Calculated properties

Compound & Symmetry & System & Theory & Remark & Eigenvalue of the ¹³⁹La hyperfine interaction tensor with the smallest absolute value [MHz] & Middle eigenvalue of the ¹³⁹La hyperfine interaction tensor (ordered by absolute value) [MHz] & ¹³⁹La A-tensor principal component (largest in magnitude) [MHz] \\
\hline
hexagonal La$_{2}$O$_{3}$ & P-3m1, trigonal & pair made of lanthanum-site hafnium and interstitial hydrogen (Hf$_{La}$–H$_{i}$), charge -1, spin 1/2, about Cs symmetry, nucleus: La with 7 O at 2.39 to 2.93 Å, with the most spin, mean of 2 alike & DFT-HSE06 & hardly checked against measurements for such a metal; a lower, rearranged state exists; the cell is far too small for this state; the orbital term is left out, and may be large; the isotropic part lacks core polarization & 9.72 & 10.3 & 35.6 \\